formula & space group & case & functional & remark & result \\
\hline
Mg3Y & Pm-3m & neutral Y-on-Mg antisite, 32-atom cell & LAK & - & electronic DOS in a window of about ±0.4 eV centered on the Fermi energy 0.672 states/eV per atom \\
MgCrGaS$_4$ & Imma & neutral Cr vacancy (V$_\text{Cr}$), 28-atom host supercell & r2SCAN & - & mean outward NN displacement Δr around the defect 0.142 Å; largest atomic shift in the host crystal 0.262 Å \\
TiRuTaVO$_8$ & Imm2 & - & LDA & doubtful: it includes the strain energy of another functional's geometry & ΔH$_f$ -2.75 eV per atom \\
MgPtO$_3$(11$\bar{2}$0) slab & R3c & 10.3 Å thin film & BEEF-vdW & doubtful: it includes the strain energy of another functional's geometry & specific surface energy 1.77 J m-2 \\
YAuGa6 & P4/mmm & neutral Y-on-Ga antisite (next to 5 Ga), 32-atom cell, from the pure elements & r2SCAN & - & E$_{form}$ 0.36 eV \\
ScRhCuSi$_2$(100) slab & I$\bar{4}$m2 & 5.7 Å thin film & PBEsol & - & electronic DOS in a window of about ±0.2 eV centered on the Fermi energy 0.821 states/eV per atom \\
ordered WGe$_{0.2}$Si$_{1.8}$ & I4mm & - & LAK & doubtful: it includes the strain energy of another functional's geometry & ΔH$_f$ -0.17 eV per atom \\
Co$_3$Ni(11$\bar{2}$0) slab & R$\bar{3}$m & 6.1 Å thin film & r2SCAN+rVV10 & doubtful: it includes the strain energy of another functional's geometry & specific surface energy 2.89 J m-2 \\
LaNi4In6 & I-42m & - & HSE06 & - & theoretical VBM–CBM gap 0.00 eV \\
Y$_2$LuScO$_6$ & P$\bar{6}$m2 & - & MS-PBEl & - & theoretical width of the largest electronic gap close to E$_F$ 3.495 eV; theoretical E$_{LUMO}$ − E$_{HOMO}$ 3.495 eV \\
Ti$_2$BN(001) slab & Cmcm & 9.0 Å thin film & PBEsol & - & electronic DOS in a window of about ±0.2 eV centered on the Fermi energy 0.451 states/eV per atom \\
GaAl$_6$P$_3$As$_4$ & P$\bar{1}$ & - & r2SCAN & - & a-axis length 3.647 Å; lattice parameter b 6.346 Å; lattice constant c 11.05 Å \\
Sc$_2$SnN & - & (11$\bar{2}$0)-oriented slab, approximately 10 Å thick, indexed in the ordered unit cell, with Lu on the outermost Sc sites & HSEsol & - & E$_{vac}$ − E$_F$ 3.03 eV \\
IrAsTe(010) slab & P2$_1$/c & 12.3 Å thin film & HSE06 & - & theoretical VBM–CBM gap 0.50 eV \\
MgLaZnIn(110) slab & F$\bar{4}$3m & 10.2 Å thin film & PBEsol & - & specific surface energy 0.88 J m-2 \\
InGa$_5$As$_6$ & P$\bar{4}$m2 & Ga-site Zn (Zn$_\text{Ga}$) (site 3 of 3), substituted fraction x = 1/20 & HSE06 & - & theoretical width of the largest electronic gap close to E$_F$ 0.901 eV; theoretical E$_{LUMO}$ − E$_{HOMO}$ 0.000 eV \\